First-principles data

[DFT (r2SCAN)] TiPdGe(11-20) surface [P63mc], 6.3 Å thick film: surface energy γ = 1.8 J/m²
[rVV10] TaWS3Se [Pm], freestanding sheet, 1 ML: density of states within about 0.2 eV of the Fermi energy = 0.423 states/eV per atom
[DFT (PBEsol)] MgHgS2(010) surface [Cm], 5.7 Å thick film: surface energy γ = 0.4 J/m²
[MACE-MPA-0+D3(BJ) (machine-learned potential)] La4SiGeBr4 [P2/m]: average volume per atom = 34 A^3/atom